Calculated properties

crystal; space group; case; functional; result; experimental value
LiAuH2; R-3m; -1% axial strain in the [11-20] direction; hybrid DFT (HSE06); lowest optical phonon at the zone centre (negative if imaginary) 216.4 cm⁻¹; -
ZrTi2Mo; P4/mmm; -; PET-OMat-S (machine-learned potential); lowest optical phonon at the zone centre (negative if imaginary) 98.39 cm⁻¹; -
Ge3Si11; R3m; +1.6% axial strain in the [1-100] direction; DFT-PBEsol; lowest optical phonon at the zone centre (negative if imaginary) 51.57 cm⁻¹; -
Cu3Sn; P6_3/mmc; under +2.25% shear between [1-100] and [11-20]; hybrid DFT (HSE06); lowest optical phonon at the zone centre (negative if imaginary) 85.92 cm⁻¹; -
GeSeTe; C2/m; -; rev-vdW-DF2; lowest optical phonon at the zone centre (negative if imaginary) 46.49 cm⁻¹; -
Ba2GaNbO6; Fm-3m; -; hybrid DFT (HSE06); lowest optical phonon at the zone centre (negative if imaginary) 128.5 cm⁻¹; -
Mo2Si3C5; R3m; -; SevenNet-l3i5 (machine-learned potential); lowest optical phonon at the zone centre (negative if imaginary) 60.84 cm⁻¹; -
ZrV2S4Se2; P-3m1; -2.25% biaxial strain in the (0001) plane, other dimensions held; rVV10; lowest optical phonon at the zone centre (negative if imaginary) 30.44 cm⁻¹; -
Fe5NiGa2; I4/mmm; -2% biaxial strain in the (100) plane; DFT-PBEsol; lowest optical phonon at the zone centre (negative if imaginary) 112.6 cm⁻¹; -
LiLuRuH6; F-43m; -; PET-OMAD-S (machine-learned potential); lowest optical phonon at the zone centre (negative if imaginary) 137.4 cm⁻¹; -
Zn2Cd3S2Te3; Imm2; -; DFT (r2SCAN); lowest optical phonon at the zone centre (negative if imaginary) 36.76 cm⁻¹; -
ordered PtSe1.5Te0.5; P3m1; -; rVV10; lowest optical phonon at the zone centre (negative if imaginary) 33.49 cm⁻¹; -
cubic BaZrO3; Pm-3m; -; DFT (LDA); "lowest optical phonon at the zone centre (negative if imaginary) 91.55 cm⁻¹; mean electronic relative permittivity 4.921; long-wavelength refractive index (mean over directions) 2.218; birefringence (extraordinary less ordinary index) 0.000"; electronic permittivity 4
Sn3Pb2Si3; P3m1; +1% biaxial strain in the (10-10) plane, other dimensions held; DFT-PBEsol; lowest optical phonon at the zone centre (negative if imaginary) 29.25 cm⁻¹; -
CaAuF5; P-1; (001) in-plane biaxial strain of -0.5%; DFT (r2SCAN); "lowest optical phonon at the zone centre (negative if imaginary) 54.54 cm⁻¹; mean electronic relative permittivity 2.276; long-wavelength refractive index (mean over directions) 1.508"; -
CaGa2O4; Fd-3m; -; DFT (LDA); "lowest optical phonon at the zone centre (negative if imaginary) 140.4 cm⁻¹; mean electronic relative permittivity 3.905; long-wavelength refractive index (mean over directions) 1.976; birefringence (extraordinary less ordinary index) 0.000"; CaGa2O4 (phase not stated): refractive index 1.778 (at 589 nm, greatest principal value)
CuAl5; P2/m; -; EAM (force field); lowest optical phonon at the zone centre (negative if imaginary) 98.01 cm⁻¹; -
Hg4SSeTe2; P3m1; using the Cd4SSeTe2 cell parameters; DFT-PBEsol; lowest optical phonon at the zone centre (negative if imaginary) 14.26 cm⁻¹; -
NaGeAs; R3m; -; DFT-PBEsol; lowest optical phonon at the zone centre (negative if imaginary) 100.3 cm⁻¹; -
Ga7As6Sb; I-4m2; -; DFT-PBEsol; "lowest optical phonon at the zone centre (negative if imaginary) 41.77 cm⁻¹; mean lattice thermal conductivity at 300 K 20.10 W/(m K); lattice thermal conductivity across the c axis at 300 K 23.23 W/(m K); mean lattice thermal conductivity at 300 K with a single isotope of each element 20.44 W/(m K)"; -
Hf2Ti3Mn; R-3m; -; optPBE-vdW; lowest optical phonon at the zone centre (negative if imaginary) 93.01 cm⁻¹; -
2-MnP4; -; -; hybrid DFT (HSE06); lowest optical phonon at the zone centre (negative if imaginary) 176.0 cm⁻¹; -
La2PdCuGe2; P-6m2; -; PET-OMat-S (machine-learned potential); lowest optical phonon at the zone centre (negative if imaginary) -34.26 cm⁻¹; -
MgTiIrIn; F-43m; -; DFT-PBEsol; "lowest optical phonon at the zone centre (negative if imaginary) 141.7 cm⁻¹; birefringence (extraordinary less ordinary index) 0.000"; -